First-principles data

Within r2SCAN+D4, Bi$_{2}$HgSe$_{4}$ (R-3m, no. 166) is found to have an atomic volume of 28 Å³/atom.
Within r2SCAN, NiAlGe$_{2}$ (Cmce, no. 64) is found to have an atomic volume of 15 Å³/atom.
Within r2SCAN, Sr$_{2}$MoO$_{5}$ (Pna2$_{1}$, no. 33) is found to have an atomic volume of 14 Å³/atom.
Within r2SCAN, LiMgGaAlPbBi (Pm, no. 6) is found to have an atomic volume of 24 Å³/atom.